- hexagonal Y5Ge3O in P63/mcm: r²SCAN ε′(633 nm) 8.2, imaginary dielectric function ε2(633 nm) 11